{"compound": "MoOCl4(a) → MoCl4(a) + O(a) on the Mo(321) surface with a preadsorbed chlorine density of 7.2 atoms/nm²", "system": "periodic surface cell of 1.11 square nanometres", "method": "harmonic transition-state theory on optB88-vdW//rev-vdW-DF2", "remark": "the same calculation in rev-vdW-DF2 missed its lab check on clean surfaces' barriers; the layer rearranges into a higher form than its reference, and a lower one may exist; any barrier to entering the layer is left out; further bonds break past the saddle", "log10 of the reactive sticking probability at 300 °C, assuming no blocking by the layer": 0.0}
{"compound": "reaction RuCp2* → Ru(Cp)* + (Cp)* on Ru(0001)", "method": "harmonic transition-state theory on r2SCAN+rVV10//rev-vdW-DF2", "remark": "the same calculation in rev-vdW-DF2 missed its lab check on barriers; the saddle is mainly another motion than the bond's breaking", "log₁₀ of the surface reaction probability per collision from the gas phase at 300 °C": -1.1}